Simulation summary

When the reaction 1/2 I2(g) → I(surface) on I-covered Cu(111) at a coverage of 6.1 I atoms/nm², starting from the clean surface (simulation cell with a 0.66 nm² cross-section parallel to the surface) is calculated with RPBE//r2SCAN+rVV10 (remark: r2SCAN+rVV10 missed its lab check), the coverage-averaged reaction energy, 0 → this coverage is -1.11 eV and the average ΔE of reaction over the coverage range from 4.6 per nm² to the present coverage is -1.00 eV.
We ran harmonic transition-state theory on optB88-vdW//rev-vdW-DF2 on the elementary step CH2CHCH2* + O* → CH2CCH2* + OH* on Ir(211) (remark: the same calculation in rev-vdW-DF2 missed its lab check on barriers; a much lower path may exist) and found that its lg(kf/s⁻¹) at 200 °C, site-normalised, unit coverages is -10.4, its lg(kf/s⁻¹) at 300 °C, site-normalised, unit coverages is -6.4, its lg(kf/s⁻¹) at 400 °C, site-normalised, unit coverages is -3.7 and its log10 of the reverse rate constant in s⁻¹ at 300 °C, per site at unit coverages is -2.1.
We ran HSE06 on r2SCAN geometries on a Zn atom (with a share of the trapped electrons; neighbours O at 2.02, 2.07 and 2.08 Å; nearest metal Zn at 2.51 Å; 1.6 Å from the defect) at an O vacancy (charge 0; the missing O was bonded to 2 In and 2 Zn; nearest metals Zn at 1.6 Å, Zn at 1.7 Å, In at 1.9 Å, In at 2.6 Å and Ga at 3.4 Å) in amorphous In-Ga-Zn oxide (In:Ga:Zn = 2:1:2) (remark: such values missed their lab check; a learned potential made the glass) and found that its ⁶⁷Zn quadrupole coupling C_Q (eQV_zz/h) is 19.7 MHz and its EFG asymmetry parameter η is 0.26.
We ran ωB97X-D3(BJ) on gaseous InEtCl (name: chloro(ethyl)indium) and found that its In Hirshfeld charge is 0.42 e, its Hirshfeld charge on the ethyl group is -0.09 e, its Cl Hirshfeld charge is -0.33 e, its Hirshfeld atomic spin population of indium is 0.60, its ethyl group Hirshfeld spin population is 0.32 and its Hirshfeld atomic spin population of chlorine is 0.07.
We ran HSE06 hybrid DFT on a vacancy of Al in zinc-blende AlAs (F-43m) (in its lowest form at each charge) (remark: the same atoms are lower as another defect; the spin is unsure; a charge isn't stable at this strain; not checked against measurements) and found that its Ev-referenced +1/0 charge-state transition energy at -2% biaxial strain in the (001) plane, most favourable orientation is -0.021 eV.
We ran optB88-vdW//rev-vdW-DF2 on Rh(cod)Cp adsorbed on Rh(111) precovered with 5.1 H per nm² (1.57 nm² cell, cod: 1,5-cyclooctadiene) (remark: the same calculation in rev-vdW-DF2 missed its lab check on clean surfaces) and found that its formation energy (against Rh(cod)Cp(g)) is -1.44 eV and its change in adsorption energy relative to the clean surface (positive = weaker binding) is 0.07 eV.
We ran r2SCAN meta-GGA on Ni at the coincidence interface of Cu(111) with N-terminated WC-type TaN(0001) (one solute atom per 0.66 nm², matched at 4:3 surface cells, rotated by 30°, TaN strained by -0.6% and -0.6%) (remark: not checked against measurements; an idealized interface, with no sites tried inside the TaN) and found that its E_seg,min (from a bulk Cu substitutional site, negative if bound) is -0.15 eV.
When a Ga atom (bonded to 4 O; 3.80 Å from the defect) at an O vacancy holding two H (charge +2; as one H on metal and a hydroxyl; the missing O was bonded to 1 In, 2 Ga and 1 Zn; nearest metals Zn at 1.8 Å, In at 2.0 Å, Ga at 2.4 Å, Ga at 2.8 Å and Ga at 3.2 Å) in amorphous In-Ga-Zn-O (In:Ga:Zn = 1:2:1) is calculated with r2SCAN meta-GGA (remark: such values missed their lab check; a learned potential made the glass; includes a lasting rearrangement of the glass), the ⁷¹Ga quadrupolar coupling constant C_Q is 10.7 MHz and the EFG asymmetry parameter η is 0.66.